DFT results

ordered Hg0.5Cd0.5S [P-4m2], temperature: 300 by r2SCAN+rVV10 => κL along the highest-κ direction at 300 K (r2SCAN, BTE) 1.13 W/(m·K), κL (avg., isotopically pure, 300 K, r2SCAN-BTE) 0.99 W/(m·K), four-phonon contribution to the total scattering rate of heat-carrying phonons at 300 K (dispersion-corrected r2SCAN) 45 %, phonon mean free path at 50% cumulative lattice thermal conductivity at 300 K (BTE, r2SCAN) 5.6 nm, r2SCAN-BTE κl ∥ a at 300 K 1.13 W/(m·K), phonon thermal conductivity along b at 300 K from r²SCAN Boltzmann transport calculations 1.13 W/(m·K)
calcium copper silicide (CaCu4Si3) [P4/mmm], (102) slab by DFT (r2SCAN) => work function φ 4.14 eV
Li2BeGeS4 [Pc], temperature: 300 by Boltzmann equation in r2SCAN => mean phonon thermal conductivity at 300 K calculated with the r2SCAN functional 12.1 W/(m·K), lowest principal lattice thermal conductivity at 300 K from the phonon Boltzmann equation with r2SCAN force constants 11.79 W/(m·K), κph anisotropy ratio (max/min, 300 K, r2SCAN-BTE) 1.06, average phonon linewidth-to-frequency ratio at 300 K from the Boltzmann transport equation with r2SCAN 0.92 %, fractional contribution of intermode tunnelling to κph at T = 300 K from the phonon Boltzmann equation in r2SCAN 1.14 %
Cs3Ti2S2Br7 [Cmcm] by DFT (r2SCAN) => mass density 3.97 g/cm^3, formation energy with respect to competing phases 16 meV atom⁻¹, cohesive energy 3.62 eV/atom